(10-14)-oriented Sc2In2S surface [R-3m] / r²SCAN / surface formation energy: 0.68 J/m2
(110)-oriented Al2SeS2 surface [Cc] / r²SCAN (remark: may be polar) / surface formation energy: 0.46 J/m2
(010)-oriented Ti5ON4 surface [Immm] / r²SCAN / surface formation energy: 1.39 J/m2
(101)-oriented chalcopyrite lithium indium telluride surface [I-42d] / r²SCAN / surface formation energy: 0.35 J/m2
(311)-oriented Sr6PbO8 surface [Fm-3m] / r²SCAN / surface formation energy: 1.08 J/m2
ScTa2S6 [C2/m], (20-1) surface / r²SCAN+D4 / surface formation energy: 0.14 J/m2
Sr4Ir6O19 [I23], (310) surface / GGA-PBEsol / surface formation energy: 1.14 J/m2
(110)-oriented A-site-ordered perovskite SmCu3Fe4O12 surface / r²SCAN / surface formation energy: 1.12 J/m2
SrCa5O6 [C2/m], (10-1) surface / r²SCAN / surface formation energy: 0.74 J/m2
(001)-oriented ScSnH surface [Cmcm] / r²SCAN (remark: perhaps lowered by a distortion) / surface formation energy: 0.66 J/m2
(111)-oriented calcium pyrotantalate surface [Fd-3m] / r²SCAN (remark: may be polar) / surface formation energy: 2.23 J/m2
(110)-oriented CsCuO surface [Cmcm] / r²SCAN+rVV10 / surface formation energy: 0.26 J/m2